Simulation summary

With LDA, we obtain for ordered Na₀.₂₅Li₀.₇₅HSe (P2, No. 3) (remark: doubtful: it includes the strain energy of another functional's geometry) a formation energy referenced to the Ama2 phases of LiHSe and NaHSe of 8.536 meV per atom.